DFT results

1. V5Mo3 (P4/mmm), +2.4% [001] uniaxial strain: optB86b-vdW density of states within about 0.2 eV of the Fermi level 1.047 states/eV per atom
2. TaNb2WCo8 (P3m1): MACE-MPA-0 (machine-learned potential) lowest optical phonon at the zone centre (negative if imaginary) 72.02 cm⁻¹
3. ScAgHfTe4 (Imma): PET-MAD-S 1.6 (machine-learned potential) bulk modulus 51 GPa
4. Na2GaI3 (C2/m), C2/m ordering: hybrid DFT (HSE06) calculated band gap 3.66 eV
5. Ta5V3N8 (Amm2): MACE-MPA-0 (machine-learned potential) lowest optical phonon at the zone centre (negative if imaginary) 79.38 cm⁻¹
6. silver thioaluminate (Amm2): hybrid DFT (HSE06) calculated band gap 0.79 eV [expt.: AgAlS2 (chalcopyrite, I-42d): band gap 3.13 eV]
7. TiAgGa (P6_3/mmc): MN15-L calculated band gap 0.00 eV
8. HfZrIr2Co2In2 (P-4m2), -1.6% isotropic strain within the (001) plane: DFT (r2SCAN) density of states within about 0.2 eV of the Fermi level 0.314 states/eV per atom, spin polarisation near the Fermi level 77.04 %, largest spin moment on one atom 1.378 μB, orbital moment of the most magnetic element 0.032 μB, mean in-plane stress, positive in tension -3.508 GPa
9. Mg5VO6 (C2/m): PET-OMat-S (machine-learned potential) volume 9.8 Å³ per atom
10. Na2ZnSnSe4 (I-42m), at 1 GPa: DFT (PBEsol) volume 22.7 Å³ per atom
11. IrPt (I41/amd): hybrid DFT (HSE06) elastic constant C13 245.3 GPa, elastic constant C33 520.2 GPa, elastic constant C44 165.8 GPa, Poisson's ratio (Hill average) 0.303, longitudinal speed of sound in a polycrystal 4.948 km/s, transverse speed of sound in a polycrystal 2.628 km/s
12. WMoIr2Ru4 (Amm2): DFT (r2SCAN) lowest optical phonon at the zone centre (negative if imaginary) 106.0 cm⁻¹
13. MgLa2SiO6 (R-3), under biaxial strain of -3.6% in the (0001) plane, other dimensions fixed: DFT (r2SCAN) calculated smallest direct gap 4.169 eV
14. La2Co2SiGeP2 (P21/m), spins ferromagnetic: DFT (PBEsol) density of states within about 0.4 eV of the Fermi level 0.622 states/eV per atom, largest spin moment on one atom 0.000 μB
15. elemental chlorine (Cmce), at 6 gigapascals: QSGW calculated smallest direct gap 6.098 eV
16. In2Ga5P6Sb (R3m): DFT (PBEsol) volume 22.7 Å³ per atom